Calculated properties

The (10-10) surface plane of ε-tantalum nitride (P-62m, No. 189) was studied in r²SCAN, where its γ_surf equals 3.28 J/m2.
Within r²SCAN, Sr2CuO2Se (P4/mmm) is found to have a maximum on-site magnetic moment of 0.49 μ_B, a Js of 0.00 T and a FM stabilisation energy against the most favourable competing order of -67 meV per magnetic atom.
SnAg2Se2S (Cmc21, No. 36) was studied in r2SCAN+rVV10, where its average volume per atom equals 26.0 Å3/atom.
Within HSE06, chalcopyrite zinc silicon nitride is found to have a calculated smallest direct gap of 4.77 eV.